compound & symmetry & case & method & remark & result \\
\hline
α-cristobalite SiO₂(101) with a single-silanol surface concentration of 4.9 × 10¹⁴ cm⁻² & - & reaction B-O-H* + Ti(OMe)4 → B-O-Ti(OMe)3* + MeOH (next cycle's ligand exchange; following O-H* + BCl3 → O-BCl2* + HCl and then O-BCl2* + H2O → O-BCl(OH)* + HCl and then O-BCl(OH)* + H2O → O-B(OH)2* + HCl; the grafted B is bonded to one O of the surface), 1.63 nm² cell & transition-state theory on r²SCAN+rVV10 & this method missed its lab check on barriers; the products lie above the transition state & log10 of the rate constant of crossing the barrier in s⁻¹ (from the adsorbed state, 100 °C) 8.0; log10 of the rate constant of crossing the barrier in s⁻¹ (from the adsorbed state, 200 °C) 8.9; log10 of the rate constant of crossing the barrier in s⁻¹ (from the adsorbed state, 300 °C) 9.5; log10 of the rate constant of crossing the barrier in s⁻¹ (from the adsorbed state, 400 °C) 10.0 \\
SnO₂ in non-crystalline form & - & one Ne atom, at one cell's bottleneck, in a ring of 4 Sn and 4 O atoms, centred 0.65 Å from the nearest atom of the undisturbed glass, closest contact Ne to O 2.18 Å & PBE0-D3(BJ) on r²SCAN+rVV10 geometries & not checked against measurements; a learned potential made the glass; bonds of the glass change & barrier to permeation (highest point of the easiest path through the glass, relative to the free gas) 3.34 eV; barrier to diffusion (highest point of the easiest path through the glass, relative to the lowest site) 2.48 eV \\
tetragonal (P42/nmc) ZrO2 with Y on 12.5% of the cation sites, Si on 6.25% of the cation sites and compensating vacancies on 3.12% of the O sites & - & stress-free, one quasi-random Zr26Y4Si2O62 cell & PBEsol & the same calculation in r2SCAN+rVV10 missed its lab check; the tetragonal cell is distorted, and is tetragonal only on average & mean static permittivity (at fixed strain) 33.1; lowest principal static permittivity (at fixed strain) 28.4; middle principal static permittivity (at fixed strain) 30.9; highest principal static permittivity (at fixed strain) 39.8 \\
the reaction H2* → 2 H* on Ru(10-15) precovered with 1.8 dmpd per nm² & - & 1.69 nm² cell, dmpd: 2,4-dimethylpentadienyl & harmonic transition-state theory on rev-vdW-DF2 & this method missed its lab check on clean surfaces' barriers & log10 of the backward rate constant in s⁻¹ (300 °C, per site at unit coverages) 6.9 \\
cubic RuTi & Pm-3m & vacancy-mediated Sn diffusion, on Ti's site, paired with a vacancy of Ti & RPBE on r²SCAN geometries & not checked against measurements & solute-vacancy binding energy (positive if they attract) 0.09 eV \\
MgAl₂O₄ spinel & - & Ba at the Al position & DD-RSH-CAM & a lower state may be missing; this method missed its lab check on levels & zero phonon line (electron capture at charge 0) 6.27 eV; relaxation energy (electron capture at charge 0) 1.39 eV; mean phonon energy (electron capture at charge 0) 69 meV; lower bound on the Huang Rhys factor (electron capture at charge 0) 20.1; classical barrier to nonradiative capture (electron capture at charge 0) 4.28 eV; emission peak if radiative (electron capture at charge 0) 4.88 eV \\
near-interfacial V_O defect with one S atom added, a-Al₂O₃ on a-InGaZnO₄ & - & 2.4 Å into the amorphous InGaZnO4 from interface 1 & HSE06 & one site in one model; the glass itself may hold the carrier; the passivant doesn't stay bonded at the defect; includes a wider rearrangement of the stack; an unsure charge correction; this method missed its lab check & transition level above valence band of amorphous InGaZnO4 (+6/0) 1.93 eV \\
Cl interstitial in amorphous InGaZnO₄ (cooling rate 3 K/ps) & - & mean over sites, Fermi level at the conduction band minimum, against ½Cl2 & DD-PBE0 & a learned potential made the glass; not checked against measurements & formation energy (charge -1) -1.09 eV \\
first intermediate species in the splitting of the Si–O linkage of Si(OSiH₃)F₂–OSiH₃ (a molecular cluster model of SiO₂) by H₃PO₄ attack in water & - & 2 further explicit waters, etchant at 1 mol/L, associative path; at this point: adduct & B3LYP-D4/C-PCM & - & Si-O distance (bond to the leaving group) 1.660 Å \\
hydroxylated m-ZrO₂(-111) at a bridging OH coverage of 4.5 nm⁻² & - & B atom (bonded to 3 Cl, and to O of the surface) of intact adsorbed BCl3, coverage 0.75 per nm² & r²SCAN on r²SCAN+rVV10 geometries & a bond of the surface opens & Bader charge of B (ground state) 2.13 e; Bader charge of B (with the core hole, counting its charge) 1.05 e; adsorbate's gain of Bader electrons with the core hole (which overstates the charge transfer) 0.50 \\
Ge dopant at the fcc-Cu Σ17[001](410) STGB & - & one solute atom per 0.79 nm² & PBEsol & only its sign in r2SCAN was checked against measurements & Rice-Wang change in the work of separation per solute atom (negative if embrittling) (solute left where the cleavage finds it) -0.46 eV \\
free-standing (101)-oriented anatase TiO₂ film (I41/amd, 6 cation layers thick) & - & 2×1 cell, bare, doped with 1 N for O and 1 F for O per 39 Å² cell, dopants in the second cation layer & PBEsol on r²SCAN+rVV10 geometries & not checked against measurements & solution energy (taking up HF and NH3 and giving off H2O) 1.416 eV per N; change on doping in the vacuum-level step (face near the dopants minus far face) -0.15 eV \\
aqueous [Co(CH₂N₅)(CH₃N₅)(OH)(H₂O)₃]⁺ ion & - & octahedral, singlet, ligand bound by 2 ring N, protonated at ring N; ligand, in any protonation state: 5-aminotetrazolate & B3LYP-D4/C-PCM with no outer waters & - & O-H bond length of the most positive H 0.973 Å; zero-point energy 558.1 kJ/mol; coordination number of Co 6 \\
diamond (C) & - & Ag substitutional, charge 0, spin 3/2, about Td symmetry, nucleus: Ag with 12 C at 1.90 to 2.58 Å, part of the defect and with the most spin & r²SCAN on HSE06 geometries & transition-metal guests' couplings missed their lab check; the orbital term is left out, and may be large & axial ¹⁰⁷Ag hyperfine coupling b (A∥ = a + 2b) 0.00 MHz \\
Al(N(CH3)2)I2 adsorbed on Al/Cu-terminated θ-CuAl2(101) & - & - & r²SCAN+rVV10//rev-vdW-DF2 & the same calculation in rev-vdW-DF2 missed its lab check on binding energies & harmonic free energy of adsorption at 10 Pa (200 °C) -1.11 eV; harmonic free energy of adsorption at 10 Pa (300 °C) -0.81 eV; harmonic free energy of adsorption at 10 Pa (400 °C) -0.52 eV \\
cubic HfC & Fm-3m & Sn impurity, rich limits set by the pure elements or spontaneous vacancies, ignoring other compounds & RPBE on r²SCAN geometries & the same calculation in r2SCAN missed its lab check; this route is in doubt & equilibrium activation energy of diffusion by Hf vacancies, from its most stable site (Hf-rich) 11.30 eV; equilibrium activation energy of diffusion by Hf vacancies, from its most stable site (C-rich) 10.18 eV \\
GaAs & - & Si at the Ga position neighboring an As vacancy, charge +1, spin 1/2, about Cs symmetry, nucleus: As with 4 Ga at 2.45 to 2.46 Å, 6.18 Å from the atom with the most spin, mean of 2 alike & HSE06 & this charge is never the stable one & quadrupole coupling eQVzz/h of ⁷⁵As 9.84 MHz; field-gradient asymmetry η 0.66; net spin on the atom (in its Voronoi cell) 0.016 electrons; net s spin on the atom (in its PAW sphere) 0.001 electrons; net p spin on the atom (in its PAW sphere) 0.008 electrons \\
ZnO & - & Pb at the Zn position, in its lowest form at each charge & DD-r²SCAN & not checked against measurements & lowest principal value of the elastic dipole (positive if it expands the crystal) (charge 0) 12.9 eV; middle principal value of the elastic dipole (positive if it expands the crystal) (charge 0) 12.9 eV; highest principal value of the elastic dipole (positive if it expands the crystal) (charge 0) 13.9 eV \\
cubic TiC & Fm-3m & Pd at the Ti position & r²SCAN & - & Bader charge of Pd 0.53 e; magnetic moment of Pd 0 μB; shortest Pd-C distance 2.20 Å \\
GaN & - & As at the N position neighboring a N vacancy, net spin 0 μB at charge +3 and 1 μB at charge +2, in a metastable form at charge +2 & HISS & one charge is never the lowest (negative U); such values missed their lab check & emission width at 0 K (electron capture at charge +3) 0.40 eV \\
gaseous SbMe2(OSiMe3) & - & name: dimethyl(trimethylsiloxo)antimony & binary-encounter-Bethe (BEB) theory on Hartree-Fock orbitals with an ωB97M-V threshold & not checked against measurements & total electron-impact ionization cross section at 70 eV 23.1 Å²; total electron-impact ionization cross section at 100 eV 22.3 Å²; total electron-impact ionization cross section at 200 eV 17.4 Å²; total electron-impact ionization cross section at 500 eV 10.1 Å²; total electron-impact ionization cross section at 1000 eV 6.08 Å² \\
amorphous GaZnO_x (Ga/Zn = 1/1) & - & O atom (bonded to 1 Ga and 2 Zn; 2.69 Å from the defect) at an O vacancy (charge +2; the missing O was bonded to 2 Ga and 1 Zn; nearest metals Ga at 1.6 Å, Ga at 2.0 Å, Zn at 2.0 Å, Zn at 3.0 Å and Zn at 3.4 Å) & LAK on r²SCAN geometries & such values missed their lab check; a learned potential made the glass; includes a lasting rearrangement of the glass & quadrupole coupling C_Q of ¹⁷O 4.70 MHz \\
pristine Ni(111) & - & ordered monolayer of the phosphonic acid C12H11O3P (R-PO(OH)2 → RPO3H* + ½ H2, R = biphenyl-4-yl) & BEEF-vdW on rev-vdW-DF2 geometries & this kind of calculation missed its lab check & packing density with the lowest energy per molecule (out of 3.21, 3.85 and 4.81) 3.21 molecules/nm² \\
gas-phase ligand exchange Ni(acac)2 + SiH(CH3)3 → NiH(acac) + Si(CH3)3(OC(CH3)(CHC(CH3)(O))) & - & acac: acetylacetonate & ωB97X-D3(BJ) & - & Si-H distance (reacting bond in the second reactant) 1.49 Å; Si-H Mayer bond order (reacting bond in the second reactant) 0.94; Hirshfeld charge on the Si in the second reactant 0.36 e \\
(111)Si/Si₃N₄ structure & - & N atom (bonded to 1 H at 1.02 Å and 2 Si at 1.67 to 1.72 Å; 5.7 Å from the defect's centre; 1.5 Å into the amorphous Si3N4 from the interface) at an N vacancy (charge -1; 1.2 Å into the amorphous Si3N4 from the interface) in a stack & PBEsol ΔSCF on HSE06 geometries & atoms' shifts narrowly missed their lab check; one small model of the interface & core-level N 1s binding-energy shift (relative to the mean line inside the amorphous Si3N4 without the defect) -0.17 eV; initial-state part of the N 1s shift (relative to the mean line inside the amorphous Si3N4 without the defect) -0.23 eV; final-state (screening) part of the N 1s shift (relative to the mean line inside the amorphous Si3N4 without the defect) 0.06 eV \\
amorphous multicomponent oxide with In, Ga and Zn cations in a mole ratio of 5:1:3 & - & O atom (neighbours Ga at 1.81 Å (which has 4 O), In at 2.10 Å (5 O), In at 2.16 Å (6 O)), defect-free, quenched sample 5 & HSE06 ΔSCF on r²SCAN geometries & not checked against measurements; a learned potential made the glass & core-level O 1s binding-energy shift (relative to its element's mean in the defect-free film) 0.19 eV \\
zinc-blende ZnSe & F-43m & Cl on Se's site next to N on Se's site, charge 0, atom: Zn with 1 N at 1.92 Å and 2 Se at 2.47 Å, 1.9 Å from the defect & HSE06 ΔSCF on r²SCAN geometries & such values missed their lab check, which had only other elements & core-level Zn 2p binding-energy shift (relative to the perfect crystal) 0.06 eV \\
amorphous In-Ga-Zn oxide (In:Ga:Zn = 2:1:2) & - & O atom (bonded to 1 In, 1 Ga and 2 Zn at 1.80 to 2.23 Å), defect-free, quenched sample 6 & HSE06 on r²SCAN geometries & such values missed their lab check; a learned potential made the glass & quadrupole coupling C_Q of ¹⁷O -2.79 MHz \\
reaction of SiCl(CH₃)(OCH₃)₂ with CH₃OH to form SiCl(OCH₃)₃ and CH₄ in the gas phase & - & - & ωB97X-D3(BJ) & - & Si-O distance (new bond in the first product) 1.62 Å; Si-O Mayer bond order (new bond in the first product) 1.25; Hirshfeld charge on the Si in the first product 0.51 e; H-C distance (new bond in the second product) 1.10 Å; H-C Mayer bond order (new bond in the second product) 1.00 \\
amorphous multicomponent oxide with In, Ga and Zn cations in a mole ratio of 1:3:6 & - & Zn atom (bonded to 4 O; 2.57 Å from the defect) at interstitial H (charge -1; as a hydroxyl; nearest metals Zn at 2.6 Å, Zn at 2.6 Å, Zn at 2.6 Å, Ga at 2.6 Å and Zn at 2.8 Å) & r²SCAN & such values missed their lab check; a learned potential made the glass; it may ionize in a larger cell; metals trap two of the electrons, and in HSE06 such forms are almost never as stable as charge +1; includes a lasting rearrangement of the glass & quadrupole coupling C_Q of ⁶⁷Zn 42.7 MHz; field-gradient asymmetry η 0.85 \\
otherwise H-covered 3C-SiC(001)-2×1 & - & reaction SiH3* + H* → SiH2* + H2(g) (elimination from an adsorbed fragment; the group's H leaves with the other site's H) at the two atoms of one dimer (Si-SiH3 and Si-H), 1.52 nm² cell & r²SCAN+rVV10 & not checked against measurements; the path's product lies well above the lowest & reaction energy (to the separated products) 2.83 eV; reaction energy (to the adsorbed products, before desorption) 2.74 eV; desorption energy of the gaseous product 0.08 eV \\
amorphous InGaZnO₄ capped with amorphous SiO₂ & - & O atom (bonded to 1 H at 0.97 Å, 1 Zn at 2.12 Å and 2 In at 2.16 to 2.26 Å; bonded to the added H; 2.1 Å into the amorphous InGaZnO4 from the interface) at a Ga vacancy with added 2 H (charge +1; 2.1 Å into the amorphous InGaZnO4 from the interface) in a stack & PBEsol ΔSCF on HSE06 geometries & atoms' shifts narrowly missed their lab check; one small model of the interface; includes a wider rearrangement of the stack; an unsure alignment; atoms move off their sites & core-level O 1s binding-energy shift (relative to the same atom without the defect) 1.61 eV; initial-state part of the O 1s shift (relative to the same atom without the defect) 0.89 eV; final-state (screening) part of the O 1s shift (relative to the same atom without the defect) 0.72 eV \\